{"formula": "CdMgGe₂N₄", "sg": "Pc, monoclinic", "xc": "the study of doping limits (r2SCAN, against HSE06's band edges)", "p-type doping limit relative to the valence band maximum [eV]": 1.51, "n-type Fermi-level limit below EC [eV]": -0.52, "max(n-type doping limit below CBM, p-type doping limit above VBM) [eV]": 1.51}
{"formula": "In₃BiS₆", "sg": "P2₁/m, monoclinic", "xc": "the study of doping limits (r2SCAN+rVV10, against HSE06's band edges)", "p-type doping limit relative to the valence band maximum [eV]": 0.79, "n-type Fermi-level limit below EC [eV]": 0.41}
{"formula": "chalcopyrite AlAgS₂", "sg": "I-42d, tetragonal", "xc": "the study of doping limits (r2SCAN, against HSE06's band edges)", "p-type doping limit relative to the valence band maximum [eV]": -0.04, "n-type Fermi-level limit below EC [eV]": 1.14, "max(n-type doping limit below CBM, p-type doping limit above VBM) [eV]": 1.14}
{"formula": "delafossite ScAgO₂", "sg": "R-3m, rhombohedral", "xc": "the study of doping limits (r2SCAN, against HSE06's band edges)", "p-type doping limit relative to the valence band maximum [eV]": -0.58, "n-type Fermi-level limit below EC [eV]": 1.07}
{"formula": "MgTeO4", "sg": "P2/c", "xc": "the study of doping limits (r2SCAN, against HSE06's band edges)", "p-type doping limit relative to the valence band maximum [eV]": 1.34}
{"formula": "CuLaS₂", "sg": "P2₁/c, monoclinic", "xc": "the study of doping limits (r2SCAN, against HSE06's band edges)", "p-type doping limit relative to the valence band maximum [eV]": 0.15, "n-type Fermi-level limit below EC [eV]": 1.096}
{"formula": "Zn₄CdTe₅", "sg": "I-4, tetragonal", "xc": "the study of doping limits (r2SCAN, against HSE06's band edges)", "p-type doping limit relative to the valence band maximum [eV]": -0.48, "n-type Fermi-level limit below EC [eV]": 0.18}
{"formula": "KHoC₂O₆", "sg": "C2/c, monoclinic", "xc": "the study of doping limits (r2SCAN, against HSE06's band edges)", "p-type doping limit relative to the valence band maximum [eV]": 0.89}
{"formula": "ilmenite TiCdO₃", "xc": "the study of doping limits (r2SCAN, against HSE06's band edges)", "p-type doping limit relative to the valence band maximum [eV]": 1.70, "n-type Fermi-level limit below EC [eV]": 0.88}
{"formula": "In₂CaSe₄", "sg": "Cccm, orthorhombic", "xc": "the study of doping limits (r2SCAN+rVV10, against HSE06's band edges)", "p-type doping limit relative to the valence band maximum [eV]": 0.36}
{"formula": "Cd₃MgS₄", "sg": "Pmn2₁, orthorhombic", "xc": "the study of doping limits (r2SCAN+rVV10, against HSE06's band edges)", "p-type doping limit relative to the valence band maximum [eV]": 0.09, "n-type Fermi-level limit below EC [eV]": -0.50, "max(n-type doping limit below CBM, p-type doping limit above VBM) [eV]": 0.09}
{"formula": "CaSnO3", "sg": "Pnma", "xc": "the study of doping limits (r2SCAN, against HSE06's band edges)", "p-type doping limit relative to the valence band maximum [eV]": 1.48, "n-type Fermi-level limit below EC [eV]": -0.32}
{"formula": "GeSbSe", "sg": "C2/m, monoclinic", "xc": "the study of doping limits (r2SCAN+rVV10, against HSE06's band edges)", "p-type doping limit relative to the valence band maximum [eV]": -0.08}
{"formula": "Sr2MgGe2O7", "sg": "P-421m", "xc": "the study of doping limits (r2SCAN, against HSE06's band edges)", "p-type doping limit relative to the valence band maximum [eV]": 2.03, "n-type Fermi-level limit below EC [eV]": 0.35}
{"formula": "CaAl2O4", "sg": "P21/c", "xc": "the study of doping limits (r2SCAN, against HSE06's band edges)", "p-type doping limit relative to the valence band maximum [eV]": 1.58, "n-type Fermi-level limit below EC [eV]": 0.08}
{"formula": "rock-salt GaN", "xc": "the study of doping limits (r2SCAN, against HSE06's band edges)", "p-type doping limit relative to the valence band maximum [eV]": 0.93, "n-type Fermi-level limit below EC [eV]": -0.18}
{"formula": "ZnCd₂Se₂S", "sg": "Imm2, orthorhombic", "xc": "the study of doping limits (r2SCAN, against HSE06's band edges)", "p-type doping limit relative to the valence band maximum [eV]": -0.33, "n-type Fermi-level limit below EC [eV]": -0.69}
{"formula": "NaGaP", "sg": "C2/m", "xc": "the study of doping limits (r2SCAN+rVV10, against HSE06's band edges)", "p-type doping limit relative to the valence band maximum [eV]": -0.33, "n-type Fermi-level limit below EC [eV]": -0.09}
{"formula": "Ti₂ZrO₆", "sg": "P1, triclinic", "xc": "the study of doping limits (r2SCAN, against HSE06's band edges)", "p-type doping limit relative to the valence band maximum [eV]": 1.88}
{"formula": "InBiO₄", "sg": "P2/c, monoclinic", "xc": "the study of doping limits (r2SCAN+rVV10, against HSE06's band edges)", "p-type doping limit relative to the valence band maximum [eV]": 1.69, "n-type Fermi-level limit below EC [eV]": -1.55}
{"formula": "ScGa(BO3)2", "sg": "R-3", "xc": "the study of doping limits (r2SCAN, against HSE06's band edges)", "p-type doping limit relative to the valence band maximum [eV]": 1.05}
{"formula": "Cd₄TeSe₃", "sg": "I-42m, tetragonal", "xc": "the study of doping limits (r2SCAN+rVV10, against HSE06's band edges)", "p-type doping limit relative to the valence band maximum [eV]": -0.06, "n-type Fermi-level limit below EC [eV]": -0.77}
{"formula": "In3GaO6", "sg": "Ia-3", "xc": "the study of doping limits (r2SCAN, against HSE06's band edges)", "p-type doping limit relative to the valence band maximum [eV]": 1.01, "n-type Fermi-level limit below EC [eV]": -1.63, "minimum of the electron and hole doping limits [eV]": -1.63}
{"formula": "K2Zn3SiP4", "sg": "Ibam", "xc": "the study of doping limits (r2SCAN, against HSE06's band edges)", "p-type doping limit relative to the valence band maximum [eV]": 0.08, "n-type Fermi-level limit below EC [eV]": 0.21}